When monoclinic Co₂Zn₃Sb₄ (C2/m) is calculated with r2SCAN+rVV10 (remark: the magnetic order is undecided), the largest atomic moment is 0.25 μB, the magnetisation is 0.00 T, the size of the spin polarisation at Fermi level is 0.00 % and the lead of parallel spins over the best other order is -2 meV per magnetic atom. We ran r2SCAN meta-GGA on Mn2Pd (Fd-3m) and found that its magnetic moment is 0.00 μB/atom. We ran r2SCAN meta-GGA on La2Mg3Ge3 (R-3m) and found that its formation energy is -0.61 eV/atom. When orthorhombic Ga₂N (C222₁) is calculated with r2SCAN meta-GGA, the formation energy is -0.41 eV/atom.